Computed values

Calculations on a neutral Ag-on-Rh antisite defect (site 2 of 3) in tetragonal Sr-Rh-Ag-Sn compound Sr2Rh4AgSn3 (space group P-4m2) (30-atom supercell, elemental reference states) with r²SCAN+rVV10 yield a formation energy of 1.17 eV.
With AM05, we obtain for a neutral Ta-on-vanadium antisite defect in tetragonal Ta-V-Mn compound TaV2Mn3 (space group P4/mmm) (24-atom supercell, elemental reference states) (remark: doubtful: it includes the strain energy of another functional's geometry) a formation energy of 0.09 eV.
Calculations on a neutral Sb-on-As antisite defect (site 2 of 3) in rhombohedral In8PAs3Sb4 (space group R3m) (48-atom supercell, elemental reference states) with r²SCAN+rVV10 (remark: doubtful: it includes the strain energy of another functional's geometry) yield a formation energy of 0.25 eV.
With PBEsol, we obtain for a neutral Ag-on-Ti antisite defect (next to 8 Al, 2 Ni and 2 Ti) in orthorhombic Ti-Ni-Ag-Al compound Ti4NiAgAl6 (space group Imm2) (24-atom supercell, elemental reference states) a formation energy of 1.64 eV.
Calculations on the neutral Zn self-interstitial in trigonal MgZn5S5Te (space group P3m1) (48-atom supercell, elemental reference states) with HSE06 (remark: doubtful: it includes the strain energy of another functional's geometry) yield a formation energy of 2.22 eV.
With LDA, we obtain for a neutral vacant In site in monoclinic copper indium aluminum oxide Cu2InAlO4 (space group C2/m) (32-atom supercell, elemental reference states) (remark: doubtful: it includes the strain energy of another functional's geometry) a formation energy of 5.46 eV.
With r2SCAN, we obtain for a neutral vacant Al site in tetragonal Mg-Al-Sn compound Mg4AlSn (space group P4/mmm) (24-atom supercell, elemental reference states) a formation energy of 0.81 eV.
With MACE-MPA-0 (machine-learned potential), we obtain for a neutral Ge-on-Rh antisite defect (site 3 of 3) in orthorhombic strontium rhodium germanide Sr2Rh5Ge4 (space group Fmmm) (33-atom supercell, elemental reference states) a formation energy of 1.53 eV.
Calculations on a neutral vacant Si site in tetragonal Pt2Ni2GeSi (space group P4mm) (24-atom supercell, elemental reference states) with r2SCAN yield a formation energy of 2.97 eV.
With LDA, we obtain for a neutral Cd-on-Zn antisite defect in tetragonal cadmium zinc selenide CdZnSe2 (space group I-42d) (32-atom supercell, elemental reference states) a formation energy of 0.39 eV.
With WC, we obtain for a neutral vacant Si site in fluorite-type nickel disilicide (24-atom supercell, Si-rich conditions) a formation energy of 1.15 eV.
With r2SCAN, we obtain for a neutral F interstitial in MgZnO2 (space group P2/m) (32-atom cell, from the pure elements) a formation energy of 2.46 eV.
With PBEsol, we obtain for a neutral N interstitial defect in rhombohedral hafnium niobium carbide Hf6NbC7 (space group R-3m) (42-atom supercell, elemental reference states) a formation energy of 2.94 eV.
With LDA, we obtain for the neutral Zr self-interstitial in rhombohedral zirconium nitride Zr3N2 (space group R-3c) (30-atom supercell, Zr-rich conditions) (remark: doubtful: it includes the strain energy of another functional's geometry) a formation energy of 5.63 eV.
Calculations on a neutral Te-on-Bi antisite (site 2 of 2) in Ba8Bi5Te (space group I-4) (28-atom cell, from the pure elements) with optB88-vdW (remark: doubtful: it includes the strain energy of another functional's geometry) yield a formation energy of -1.90 eV.
With HSE06, we obtain for a neutral vacant In site (site 3 of 3) in monoclinic In3Ga4P6As (space group Cm) (28-atom supercell, elemental reference states) (remark: doubtful: it includes the strain energy of another functional's geometry) a formation energy of 4.75 eV.